Simulation summary

According to r²SCAN, Na2KSbSe3S (#8) has a calculated band gap of 1.80 eV.
According to r2SCAN+rVV10, Al2Ga4As5Sb (#156) has a calculated band gap of 0.29 eV.
At the optB86b-vdW level, CdCN2 (#122) (constrained to the ZnCN2 lattice) (remark: doubtful: a control may not isolate what it is meant to, or may not be quite as described) shows a calculated band gap of 2.36 eV.
According to HSE, Au5V (#123) (remark: not the ground state; doubtful) has a calculated band gap of 0.00 eV.
According to HSE, GaAl2NiSr2 (#187) has a calculated band gap of 0.00 eV.
According to HSE, YVIr2Al (I-4m2) has a calculated band gap of 0.00 eV.
According to r2SCAN+rVV10, ZnRuHf2 (#123) has a calculated band gap of 0.00 eV.
At the HSE level, NbZrHf2N4 (#156) shows a calculated band gap of 0.00 eV.